Computed values

| Formula | Symmetry | System | Functional | Result |
|---|---|---|---|---|
| Li2SrNb2O7 | Cmcm | -1.5% biaxial strain in the (001) plane | DFT (PBE) | largest O–ligand distance in the first coordination shell 2.157 Å; strain along the (001) plane normal 1.011 % |
| AuCu3O8 | Amm2, orthorhombic | at 4 GPa | PBE+D3(BJ) | largest O–ligand distance in the first coordination shell 2.040 Å; (V − V_0)/V_0 -6.880 % |